Within DFT (r2SCAN), a TcNb2Zr(1 0 3) slab [Immm] is found to have a work function φ of 3.47 eV.

Within DFT (r2SCAN), an ordered Hf0.5Zr0.5Ru(3 3 1) slab [Fm-3m] is found to have a work function φ of 3.76 eV.

a NiCoSi(0 1 3) slab [Pnma] was studied in DFT (r2SCAN), where its work function φ equals 5.01 eV.

an Al2ZnMo(1 1 2) slab [I4/mmm] was studied in DFT (r2SCAN), where its work function φ equals 4.46 eV.

The (001) surface of Cu2As [P4/nmm] was studied in DFT (r2SCAN), where its work function φ equals 4.86 eV.

Within DFT (r2SCAN), a Rh6Ti2B(3 1 1) slab [Fm-3m] is found to have a work function φ of 4.42 eV.

a cubic Laves phase Al2Sc(3 3 1) slab was studied in DFT (r2SCAN), where its work function φ equals 3.70 eV.

a Ni4Ca3Ge4(1 0 3) slab [Immm] (nonmagnetic calculation) was studied in DFT (r2SCAN), where its work function φ equals 3.34 eV.

a TiZr2N2(1 0 1) slab [C2/m] was studied in r²SCAN+rVV10, where its work function φ equals 2.67 eV.

a BiSc2O(0 0 1) slab [P4/nmm] was studied in DFT (r2SCAN), where its work function φ equals 3.23 eV.

an α-Nb2C(1 0 1) slab [Pnma] was studied in r²SCAN+rVV10, where its work function φ equals 3.73 eV.

a B2 GaNi(2 1 1) slab [Pm-3m] (nonmagnetic calculation) was studied in DFT (PBEsol), where its work function φ equals 4.73 eV.

a Ga2ZrMg(2 1 1) slab [P4/mmm] was studied in DFT (r2SCAN), where its work function φ equals 3.73 eV.

Within DFT (r2SCAN), a RuLa5Te4(3 1 -2) slab [C2/m] is found to have a work function φ of 2.96 eV.

Within DFT (r2SCAN), the (111) surface of Sr2ScIrO6 [C2/m] is found to have a work function φ of 4.89 eV.

Measurements on YSi2 (phase not stated) find a work function of 3.26 eV. an AlB2-type YSi2(21-30) slab was studied in DFT (r2SCAN), where its work function φ equals 4.05 eV.